Calculated properties

compound  space group  theory  remark  enthalpy of formation [eV/atom]
Ga3InO6  Cm  MACE-MPA-0 (machine-learned potential)  -  -1.93
ordered SnSe0.875Te0.125  C2/m, No. 12  PET-OMAD-S (machine-learned potential)  -  -0.42
Nb3Ru2Al3  Pmm2, No. 25  GGA-PBE  -  -0.34
Cs2MoCl3Br3  R3m, No. 160  AM05  doubtful: it includes the strain energy of another functional's geometry  -1.50